First-principles data

| Crystal | Space group | Functional | Result |
|---|---|---|---|
| ZnBe$_{4}$O$_{5}$ | Cmc2$_{1}$ | r2SCAN | net magnetization 0.00 μ_B/atom |
| elpasolite Cs$_{2}$NaScBr$_{6}$ | Fm$\bar{3}$m | DD-r²SCANH with spin-orbit coupling | DD-r²SCANH direct–fundamental gap difference E$_{g}$,dir − E$_{g}$ 0.00 eV |
| ScMnGe | P$\bar{6}$2m | PBE | max. atomic moment 2.31 μB; magnetic polarization J 0.51 T; spin polarization ratio at the Fermi energy (absolute value) 40 %; energy of the lowest non-ferromagnetic order relative to the ferromagnetic state 6.4 meV per magnetic atom |
| ZnNiF$_{5}$ | C2/c | r²SCAN+U | computed band-gap energy 1.28 eV |